First-principles data

crystal  symmetry  case  theory  density of states within about 0.4 eV of the Fermi level [states/eV per atom]
Zr7Te  Fm-3m  Cl substituting for Te, 1 in 4  PBEsol  1.206
orthorhombic LaFeSi2  Cmcm, #63  As_Si (5-fold site), 1 in 16  BEEF-vdW  0.588
tetragonal TaPt  P4/nmm, #129  -  PBEsol  0.505
tetragonal PtPb2  I4/mcm, #140  As_Pb, 1 in 16  r2SCAN  0.468